Mg2Sb in C2/m, #12 | r2SCAN | unscreened plasma energy of free electrons 5.24 eV | least unscreened plasma energy over polarisations 3.63 eV | lowest plasmon 13.39 eV | sunlight absorbed by an opaque piece 47 % | daylight through a 10 nm film 31 % | width of hyperbolic range 0.00 eV
Co2NiCuN in P4/mmm | r2SCAN | unscreened plasma energy of free electrons 3.18 eV | least unscreened plasma energy over polarisations 3.00 eV | lowest plasmon 12.27 eV | plasmonic quality −ε1/ε2 at 633 nm 0.01 | sunlight absorbed by an opaque piece 49 % | daylight through a 10 nm film 32 %
La2Pt3Ga4Al in P-4m2, #115 | r2SCAN | unscreened plasma energy of free electrons 4.37 eV | least unscreened plasma energy over polarisations 2.69 eV | lowest plasmon 13.83 eV | plasmonic quality −ε1/ε2 at 633 nm 0.29 | sunlight absorbed by an opaque piece 40 % | daylight through a 10 nm film 30 %
HoAl3 in R-3m, #166 | r2SCAN | unscreened plasma energy of free electrons 4.01 eV | least unscreened plasma energy over polarisations 3.91 eV | lowest plasmon 15.14 eV | plasmonic quality −ε1/ε2 at 633 nm 0.01 | sunlight absorbed by an opaque piece 38 % | daylight through a 10 nm film 15 %
CaNiZn in C2/m, #12 | r2SCAN | unscreened plasma energy of free electrons 4.58 eV | least unscreened plasma energy over polarisations 3.06 eV | lowest plasmon 11.26 eV | plasmonic quality −ε1/ε2 at 633 nm 0.46 | sunlight absorbed by an opaque piece 38 % | daylight through a 10 nm film 37 %
YSc2MgZn4 in R-3m | r2SCAN | unscreened plasma energy of free electrons 3.78 eV | least unscreened plasma energy over polarisations 3.57 eV | lowest plasmon 13.37 eV | sunlight absorbed by an opaque piece 43 % | daylight through a 10 nm film 27 % | width of hyperbolic range 0.00 eV
Y2WMoC3 in Cm | r2SCAN | unscreened plasma energy of free electrons 2.65 eV | least unscreened plasma energy over polarisations 2.15 eV | lowest plasmon 18.01 eV | sunlight absorbed by an opaque piece 52 % | daylight through a 10 nm film 34 % | width of hyperbolic range 0.00 eV
Ca2CuAu3Al4 in P-4m2, #115 | r2SCAN | unscreened plasma energy of free electrons 5.14 eV | least unscreened plasma energy over polarisations 3.03 eV | lowest plasmon 12.16 eV | plasmonic quality −ε1/ε2 at 633 nm 1.0 | sunlight absorbed by an opaque piece 28 % | daylight through a 10 nm film 34 %
V2CoRh in P4/mmm, #123 | r2SCAN | unscreened plasma energy of free electrons 5.21 eV | least unscreened plasma energy over polarisations 3.97 eV | lowest plasmon 12.05 eV | sunlight absorbed by an opaque piece 36 % | daylight through a 10 nm film 12 % | width of hyperbolic range 0.00 eV
YPd2Zn in P63/mmc, #194 | r2SCAN | unscreened plasma energy of free electrons 4.75 eV | least unscreened plasma energy over polarisations 3.94 eV | lowest plasmon 9.13 eV | plasmonic quality −ε1/ε2 at 633 nm 0.52 | sunlight absorbed by an opaque piece 38 % | daylight through a 10 nm film 44 %
MgIn3Ga in P-1, #2 | r2SCAN | unscreened plasma energy of free electrons 6.92 eV | least unscreened plasma energy over polarisations 5.93 eV | lowest plasmon 11.70 eV | plasmonic quality −ε1/ε2 at 633 nm 1.6 | sunlight absorbed by an opaque piece 14 % | daylight through a 10 nm film 12 %
Ce4O4S3 in Pbam, #55 | r2SCAN | unscreened plasma energy of free electrons 0.43 eV | least unscreened plasma energy over polarisations 0.13 eV | lowest plasmon 15.80 eV | sunlight absorbed by an opaque piece 76 % | daylight through a 10 nm film 59 % | width of hyperbolic range 0.00 eV